First-principles data

Compound & Space group & System & Functional & Frequency below which heat is carried (50%) [cm-1] & Frequency below which heat is carried (90%) [cm-1] \\
\hline
Sr2Ca2Sb2O & I4/mmm & at 600 K & r2SCAN+rVV10 & 54 & 190 \\